{"formula": "SnSSe (S-Sn-Se from the bottom) on SnSe2 bilayer in AbC AbC stacking", "case": "site letters run upward, cations lowercase and anions uppercase, layers constrained to equal in-plane lattice constants", "xc": "DFT-LDA", "remark": "not checked against measurements", "interlayer separation measured between the facing planes of atoms [angstrom]": 2.666, "change in electrostatic potential from the bottom vacuum to the top vacuum [mV]": 124.0, "wavenumber of the rigid-layer shear mode [cm-1]": 23.4, "rigid-layer breathing mode frequency [cm-1]": 29.9}